| Compound | System | Theory | Li–N distance to the 3 nearest N neighbors [angstrom] | Force constant k of the Li–N stretch (3 nearest N atoms) [eV/Å²] | Li–N distance (4th nearest N atom) [angstrom] | Li–N stretching force constant for the 4th nearest N atom [eV/Å²] |
|---|---|---|---|---|---|---|
| AlN | substitutional Li on the Al site, in the q = -2 charge state | DFT-r2SCAN | 2.02 | 2.0 | 2.06 | 1.3 |